First-principles data

Formula; Symmetry; Case; Functional; Remark; E_form [eV/atom]
BiSb3Se6; -; free-standing 2D crystal; PET-OMAD-S (machine-learned potential); -; -0.27
Cs2PbGeCl6; Fm-3m; -; r2SCAN; doubtful: it includes the strain energy of another functional's geometry; -1.64
ordered W0.5Mo0.5GeSi; C2/m; -; PBEsol; -; -0.30
NiCoHfSi2; I-4m2; -; r2SCAN; -; -0.73
YNi3Rh2; P6/mmm; -; PBE; doubtful; -0.31
Co2CeSi2; I4/mmm; -; PBEsol; -; -0.80
ordered Mg0.75Zn0.25GeO3; C2; -; MACE-MPA-0 (machine-learned potential); -; -2.16
ordered BaZr0.5Ti0.5O3; P4mm; -; SevenNet-0 (machine-learned potential); -; -3.20